First-principles data

In3Ga3AlP7 in #160, cadmium replacing indium (site 3 of 3), 1 out of 9 / HSE06 (remark: doubtful) / calculated largest energy gap near the Fermi level 1.569 eV / net magnetic moment of the simulation cell (spin only) 0.000 Bohr magnetons / maximum atom-resolved spin moment 0.000 Bohr magnetons
BaNpP2O8 in #15 / HSE06 / calculated largest energy gap near the Fermi level 3.773 eV / calculated E_LUMO − E_HOMO 3.773 eV / maximum atom-resolved spin moment 2.659 Bohr magnetons
Cd3ZnSe2Te2 in #6, neutral tellurium vacancy defect (next to 2 Cd and 2 Zn), supercell size: 32 atoms / GW (G0W0@HSE06) / calculated largest energy gap near the Fermi level 2.203 eV / calculated E_LUMO − E_HOMO 2.203 eV
zinc-blende LiBr / TASK / calculated largest energy gap near the Fermi level 8.137 eV / calculated E_LUMO − E_HOMO 8.137 eV; vs experiment: LiBr (NaCl structure, Fm-3m): band gap = 7.95 eV